DFT results

| compound | system | theory | remark | shortest bond from adsorbate W to surface Ru [Å] | shortest bond from adsorbate C to surface Ru [Å] | shortest bond from adsorbate O to surface Ru [Å] | largest change in C-O bond length on adsorption [Å] | largest change in W-C bond length on adsorption [Å] |
|---|---|---|---|---|---|---|---|---|
| W(CO)6/(2×2)-O/Ru(0001) with a quarter monolayer of hcp-site O | coverage 0.99 × 10¹⁴ cm⁻², molecular state | r2SCAN+rVV10 | at best metastable, as a reacted form is lower in r2SCAN+rVV10 | 2.82 | 2.17 | 2.11 | 0.098 | 0.043 |